Computed values

Ba2Cu2IrO6 (C2/m) / r2SCAN+U / average Bader charge of Ba 1.59 e / average Bader charge of Cu 0.74 e / average Bader charge of Ir 2.13 e / average Bader charge of O -1.13 e
Rb2K2Hg2O (C2/m) / r²SCAN / average Bader charge of Rb 0.72 e / average Bader charge of K 0.70 e / average Bader charge of Hg -0.67 e / average Bader charge of O -1.50 e
HfTi3C2As2 (P3m1) / r²SCAN / average Bader charge of Hf 1.79 e / average Bader charge of Ti 1.61 e / average Bader charge of C -2.06 e / average Bader charge of As -1.25 e
CuAu4Zn5 (P4/mmm) / r²SCAN / average Bader charge of Cu -0.08 e / average Bader charge of Au -0.64 e / average Bader charge of Zn 0.53 e